Computed values

DFT (PBEsol) predicts that the (11-20) surface of Li2PbF6 (P-31m) (5.0 Å film) has an average nearest-neighbor distance of 1.937 Å, a height difference between the highest and lowest nuclei in the film of 3.787 Å and a shortest nearest-neighbor distance of 1.871 Å. DFT (r2SCAN) gives the (100) surface of Au2Ag3Zn6 (C2/m, no. 12) (12.5 Å thick film) an average nearest-neighbor distance of 2.611 Å, a height difference between the highest and lowest nuclei in the film of 10.44 Å and a shortest nearest-neighbor distance of 2.557 Å. DFT (PBEsol) predicts that the (100) surface of SrYSe2F (P4/nmm) (8.1 Å film) has an average nearest-neighbor distance of 2.561 Å, a height difference between the highest and lowest nuclei in the film of 6.529 Å and a shortest nearest-neighbor distance of 2.306 Å. hybrid DFT (HSE06) predicts that the (100) surface of MgHg2Zn2Te5 (Imm2) (8.9 Å film) has an average nearest-neighbor distance of 2.694 Å, a height difference between the highest and lowest nuclei in the film of 7.547 Å and a shortest nearest-neighbor distance of 2.610 Å. DFT (r2SCAN) predicts that the (11-20) surface of La2PdNiSb2 (P-6m2) (9.0 Å film) has an average nearest-neighbor distance of 2.692 Å, a height difference between the highest and lowest nuclei in the film of 7.495 Å and a shortest nearest-neighbor distance of 2.519 Å. DFT (PBEsol) gives the (11-20) surface of Ir3Co (P-6m2) (6.7 Å film) an average nearest-neighbor distance of 2.505 Å, a height difference between the highest and lowest nuclei in the film of 5.173 Å and a shortest nearest-neighbor distance of 2.422 Å. hybrid DFT (HSE06) predicts that the (010) surface of ThZrTiO6 (Cm) (3.9 Å film) has an average nearest-neighbor distance of 1.912 Å, a height difference between the highest and lowest nuclei in the film of 3.038 Å and a shortest nearest-neighbor distance of 1.768 Å. DFT (r2SCAN) predicts that the (001) surface of ordered Ge0.5Si0.5O2 (P2_1/c, no. 14) (9.4 Å thick film) has an average nearest-neighbor distance of 1.723 Å, a height difference between the highest and lowest nuclei in the film of 8.767 Å and a shortest nearest-neighbor distance of 1.627 Å. hybrid DFT (HSE06) predicts that the (100) surface of SrBe2N2 (I4/mcm, no. 140) (5.6 Å thick film) has an average nearest-neighbor distance of 1.718 Å, a height difference between the highest and lowest nuclei in the film of 4.253 Å and a shortest nearest-neighbor distance of 1.492 Å. DFT (r2SCAN) gives the (100) surface of Ti2NbCN2 (I4mm, no. 107) (6.1 Å thick film) an average nearest-neighbor distance of 2.039 Å, a height difference between the highest and lowest nuclei in the film of 4.599 Å and a shortest nearest-neighbor distance of 1.983 Å. hybrid DFT (HSE06) predicts that the (110) surface of LiCl (P4_2/mnm, no. 136) (11.6 Å thick film) has an average nearest-neighbor distance of 2.276 Å, a height difference between the highest and lowest nuclei in the film of 10.47 Å and a shortest nearest-neighbor distance of 2.188 Å. DFT (r2SCAN) predicts that the (100) surface of MoPt3 (I4/mmm) (7.7 Å film) has an average nearest-neighbor distance of 2.650 Å, a height difference between the highest and lowest nuclei in the film of 5.907 Å and a shortest nearest-neighbor distance of 2.571 Å.